Calculated properties

Formula & Symmetry & System & Method & Result \\
\hline
NbRu$_2$Fe & P4/mmm, No. 123 & (110)-oriented surface, 8.8 Å slab & PBEsol & average nearest-neighbour interatomic distance 2.554 Å; slab thickness d between the centres of the outermost atoms 6.694 Å; smallest interatomic separation 2.490 Å \\
YPd2Al & P63/mmc & neutral Y-on-Pd antisite, 32-atom cell & HSE06 & average DOS within approximately ±0.4 eV of the Fermi level 0.461 states/eV per atom \\
CaLa$_2$Zn & Immm, No. 71 & - & PET-OMat-S (machine-learned potential) & bulk elastic modulus 27 GPa \\
Cs2In2As2O & C2/m & (010) surface, 4.3 Å film & HSEsol & electron affinity χ 1.56 eV \\